Computed values

Crystal & Symmetry & System & Functional & Remark & Result & experiment \\
\hline
InCuMg5 & P4/mmm & - & HSE06 & - & formation enthalpy -0.08 eV atom⁻¹ & - \\
Bi4Ga4CdSe & R3m & - & PBEsol & - & formation enthalpy -0.06 eV atom⁻¹ & - \\
Au2Ti2C & R-3m & - & PBEsol & - & elastic stiffness coefficient c33 287.6 GPa; elastic stiffness coefficient c44 66.76 GPa; ν_VRH 0.325; longitudinal wave velocity of the polycrystalline aggregate 4.699 km s⁻¹; transverse sound velocity vt of the polycrystalline aggregate 2.393 km s⁻¹; ΘD (elastic) 329.1 K & - \\
Co6Mn5Ge & Immm & - & PET-OMat-S (machine-learned potential) & - & bulk modulus K 218 GPa & - \\
LaKSe2 & R-3m & - & HSE06 & - & calculated smallest direct gap 3.456 eV & - \\
InNbP2O8 & C2/m & - & r²SCAN+rVV10 & - & calculated smallest direct gap 1.615 eV & - \\
C3H3ClN2O3 & P21/m & - & rVV10 & - & formation enthalpy -0.17 eV atom⁻¹ & - \\
SnMg5S4Te2 & P3m1 & fixed Mg5ZnS4Te2 cell & CAM-B3LYP & - & calculated energy band gap 4.27 eV & - \\
CuGe2As3 & Cc & under 2 GPa pressure & r²SCAN & - & V/N 21.4 Å^3/atom & - \\
Ga2Co2Ir2FeHf & P-4m2 & - & PBEsol+DMFT & - & maximum long-time d-shell magnetic moment in the paramagnetic phase 2.511 μB; maximum equal-time d-shell moment 2.737 μB & - \\
Al2V3C2N3 & R3m & - & r²SCAN & - & V/N 8.7 Å^3/atom & - \\
SnInCu & P4mm & - & SCAN & - & V/N 20.6 Å^3/atom & - \\
CdTlKSiS4 & I222 & - & PET-OMat-S+D3(BJ) (machine-learned potential) & - & V/N 23.7 Å^3/atom & - \\
AlGa4InP6 & Pmm2 & - & rSCAN & doubtful: it includes the strain energy of another functional's geometry & formation enthalpy -0.53 eV atom⁻¹ & - \\
InNi2U2 & P4/mbm & +2.4% isotropic strain within the (001) plane & PET-OMat-S (machine-learned potential) & - & E_strained − E_unstrained 4.122 meV per atom; mean biaxial stress (tension positive) 1.182 GPa & - \\
cubic perovskite NbSrO3 & Pm-3m & - & r²SCAN & - & a-axis lattice constant 4.038 angstrom; crystal density 5.762 g/cc; average nearest-neighbor distance ⟨dNN⟩ 2.186 angstrom; shortest Sr–neighbor distance in the first coordination shell 2.856 angstrom; longest Sr–X distance (X = first-shell neighbor) 2.856 angstrom & a = 4.023 Å (cubic perovskite) \\